Li<sub>3</sub>Cs<sub>2</sub>Br<sub>5</sub> (space group C2/m, #12) was studied in HSE06, where its calculated minimum vertical gap between the valence and conduction bands equals 5.70 eV. Within HSE06, VMnTe<sub>2</sub> (space group P-3m1, #164) is found to have a calculated minimum vertical gap between the valence and conduction bands of 1.64 eV. Within HSE06, ZnKP (space group P-6m2, #187) is found to have a calculated minimum vertical gap between the valence and conduction bands of 1.67 eV. RbAuTe (space group Pmma) was studied in HSE06, where its calculated minimum vertical gap between the valence and conduction bands equals 1.52 eV. PbIF (space group P4/nmm) was studied in HSE06, where its calculated minimum vertical gap between the valence and conduction bands equals 2.63 eV. PbCaF<sub>6</sub> (space group R-3, #148) was studied in HSE06, where its calculated minimum vertical gap between the valence and conduction bands equals 5.86 eV and its calculated band gap with SOC equals 5.82 eV. SnThTl<sub>2</sub>Te<sub>4</sub> (space group C2/m, #12) was studied in HSE06, where its calculated minimum vertical gap between the valence and conduction bands equals 1.24 eV. TiIn<sub>2</sub>F<sub>6</sub> (space group Fm-3m, #225) was studied in r2SCAN+rVV10, where its calculated minimum vertical gap between the valence and conduction bands equals 3.01 eV.